Simulation summary

At the LDA level, wurtzite zinc selenide shows a bulk elastic modulus of 71 GPa. When ZnSe (F-43m) is measured, the bulk modulus is 59.5 GPa.

According to PET-OMat-S (machine-learned potential), NiCrSb (P$\bar{6}$2m) has a bulk elastic modulus of 87 GPa.

According to PET-OMAD-S (machine-learned potential), GaIn$_3$N$_3$As (Amm2) has a bulk elastic modulus of 106 GPa.

According to LDA, CuPt-ordered AlGaAs$_2$ has a bulk elastic modulus of 74 GPa.

According to MACE-MPA-0 (machine-learned potential), Co$_3$Ru$_3$MoTa (P4mm) has a bulk elastic modulus of 250 GPa.

According to PET-MAD-S 1.6 (machine-learned potential), titanium nitride (TiN) (Fm$\bar{3}$m) (in the HfN lattice) has a bulk elastic modulus of 113 GPa. Experimentally, unstrained TiN (rock-salt, Fm-3m) has a bulk modulus of 318 GPa.

At the AM05 level, titanium orthosilicate (TiSiO$_4$) (F$\bar{4}$3m) (in the GeSiO$_4$ lattice) shows a bulk elastic modulus of 148 GPa.

At the MACE-MPA-0 (machine-learned potential) level, Co$_3$MoLi$_4$P$_4$ (Amm2) shows a bulk elastic modulus of 65 GPa.

At the PET-OMAD-S (machine-learned potential) level, Mo6SbTe8 (R-3) shows a bulk elastic modulus of 54 GPa.

According to r²SCAN, InGaCu$_2$O$_4$ (P$\bar{3}$m1) has a bulk elastic modulus of 152 GPa.

At the PET-OMAD-S (machine-learned potential) level, Pt$_2$HfLa (Amm2) shows a bulk elastic modulus of 101 GPa.

At the PBE level, CuAu-ordered Ga$_2$AsSb shows a bulk elastic modulus of 51 GPa.

According to PET-OMat-S (machine-learned potential), Li2ZnMnO4 (P-6m2) has a bulk elastic modulus of 101 GPa.

At the PET-OMAD-S (machine-learned potential) level, ZnHgCdTe$_3$ (Imm2) shows a bulk elastic modulus of 43 GPa.

At the SCC-DFTB (tight binding) level, 4H-Ag (P63/mmc) (started as P63/mmc) shows a bulk elastic modulus of 106 GPa. Measurements on Ag (fcc, Fm-3m) find a bulk modulus of 103 GPa (isothermal).

According to MACE-MPA-0 (machine-learned potential), AuCu$_2$Ag (P3m1) has a bulk elastic modulus of 114 GPa.